Within DFT (PBEsol), K4CdP2 (space group R-3m) is found to have a ΔE$_f$ of -0.34 eV per atom.

Within DFT (PBEsol), Ti4PdPt3Si4 (space group P-43m) is found to have a ΔE$_f$ of -0.90 eV per atom.

TiAu4 (space group I4/m) was studied in r2SCAN meta-GGA, where its ΔE$_f$ equals -0.31 eV per atom.

Within DFT-LDA, a 2D sheet of orpiment (As$_2$S$_3$) (1 layer thick) (remark: doubtful: it includes the strain energy of another functional's geometry) is found to have a ΔE$_f$ of -0.11 eV per atom.

Within revPBE, cubic ZrGeSi$_4$N$_8$ (space group F$\bar{4}$3m) (remark: doubtful: it includes the strain energy of another functional's geometry) is found to have a ΔE$_f$ of -0.74 eV per atom.

Within PET-OMat-S (machine-learned potential), monoclinic AlIn$_3$N$_2$P$_2$ (space group Cm) is found to have a ΔE$_f$ of -0.18 eV per atom.

Within DFT-LDA, LuScY2O6 (space group Cm) (remark: doubtful: it includes the strain energy of another functional's geometry) is found to have a ΔE$_f$ of -3.84 eV per atom.

Within optB88-vdW, hexagonal ZrNbN$_2$ (space group P$\bar{6}$m2) (remark: doubtful: it includes the strain energy of another functional's geometry) is found to have a ΔE$_f$ of -1.67 eV per atom.

Within PET-OMAD-S+D3(BJ) (machine-learned potential), orthorhombic MoSeTe (space group Pmma) is found to have a ΔE$_f$ of -0.47 eV per atom.

Within DFT-LDA, monoclinic InGaAlN$_3$ (space group P2$_1$) is found to have a ΔE$_f$ of -0.91 eV per atom.

Within DFT-LDA, hexagonal MoPI (space group P6$_3$mc) is found to have a ΔE$_f$ of -0.15 eV per atom.

tetragonal Mg$_2$CdPbF$_8$ (space group I4/mmm) was studied in DFT (PBEsol), where its ΔE$_f$ equals -2.76 eV per atom.

W4Mo3N7 (space group P-6m2) was studied in MACE-MPA-0 (machine-learned potential), where its ΔE$_f$ equals -0.33 eV per atom.

monoclinic TiW$_4$ (space group C2/m) was studied in MACE-MPA-0 (machine-learned potential), where its ΔE$_f$ equals -0.08 eV per atom.

B1 VC was studied in revPBE (remark: doubtful: it includes the strain energy of another functional's geometry), where its ΔE$_f$ equals -0.47 eV per atom. As measured, it has a formation enthalpy of -100.9 kJ/mol, or -0.5229 eV/atom (NaCl type).

Within r²SCAN+rVV10, a 2D sheet of rhombohedral Sb$_2$STe$_2$ (space group R3m) (1 layer thick) (remark: doubtful: it includes the strain energy of another functional's geometry) is found to have a ΔE$_f$ of -0.09 eV per atom.

monoclinic HfSn$_2$SiO$_8$ (space group C2) was studied in r²SCAN+rVV10 (remark: doubtful: it includes the strain energy of another functional's geometry), where its ΔE$_f$ equals -2.34 eV per atom.

Within SCAN, trigonal NaCu$_4$S$_4$ (space group P$\bar{3}$m1) (remark: doubtful: it includes the strain energy of another functional's geometry) is found to have a ΔE$_f$ of -0.49 eV per atom.

Within DFT (PBEsol), orthorhombic Ni$_2$InSb (space group Pmn2$_1$) is found to have a ΔE$_f$ of -0.20 eV per atom.

orthorhombic TiMoN (space group Imma) was studied in DFT-LDA (remark: doubtful: it includes the strain energy of another functional's geometry), where its ΔE$_f$ equals -1.27 eV per atom.

Within DFT (PBEsol), hexagonal Li$_5$Mg (space group P$\bar{6}$m2) is found to have a ΔE$_f$ of -0.01 eV per atom.

Within LAK, monoclinic ordered InCl$_{0.5}$I$_{0.5}$ (space group C2/m) (remark: doubtful: it includes the strain energy of another functional's geometry) is found to have a ΔE$_f$ of -0.93 eV per atom.

Within PBE+D3(BJ), VSSe (space group P3m1) is found to have a ΔE$_f$ of -0.84 eV per atom.

Within DFT (PBE), hexagonal Mn$_3$Ge (space group P6$_3$/mmc) is found to have a ΔE$_f$ of -0.07 eV per atom.

Within PET-MAD-S 1.6 (machine-learned potential), monoclinic Cd$_3$S$_2$Te (space group C2/m) is found to have a ΔE$_f$ of -0.60 eV per atom.

Within DFT (PBE), triclinic SrCaMg$_2$O$_8$ (space group P$\bar{1}$) (remark: doubtful: it includes the strain energy of another functional's geometry) is found to have a ΔE$_f$ of -1.78 eV per atom.

Within DFT (PBEsol), orthorhombic ordered Hf$_{0.8}$Zr$_{0.2}$N (space group Immm) is found to have a ΔE$_f$ of -1.96 eV per atom.

tetragonal PdF$_4$ (space group I4$_1$md) was studied in DFT (PBE), where its ΔE$_f$ equals -1.23 eV per atom.

Within DFT (PBEsol), orthorhombic ZrTiNbN$_3$ (space group Imm2) (remark: doubtful: it includes the strain energy of another functional's geometry) is found to have a ΔE$_f$ of -1.65 eV per atom.

Within DFT (PBEsol), Cs2PbSnI3Cl3 (space group Pmmm) (remark: doubtful: it includes the strain energy of another functional's geometry) is found to have a ΔE$_f$ of -1.28 eV per atom.

orthorhombic HfZrTiN$_3$ (space group Imm2) was studied in r2SCAN meta-GGA, where its ΔE$_f$ equals -1.89 eV per atom.

tetragonal Zn$_3$STe$_2$ (space group I$\bar{4}$m2) was studied in DFT (PBEsol) (remark: doubtful: it includes the strain energy of another functional's geometry), where its ΔE$_f$ equals -0.48 eV per atom.